With DFT-r2SCAN, we obtain for H5 La1 Ni1 Sr1 (P2$_{1}$/m, no. 11) a theoretical density of 4.94 g/cm3 and an energy of cohesion of 3.36 eV/atom. Calculations on RhSbSe (P213) with r2SCAN+rVV10 yield a theoretical density of 8.46 g/cm3, a signed distance to the hull of all other phases (positive above) of -133 meV/atom and an energy of cohesion of 4.42 eV/atom. Measurements on RhSbSe (P213) find a density of 8.56 g/cm³ (pyrite type, 298 K, ordered, X-ray density).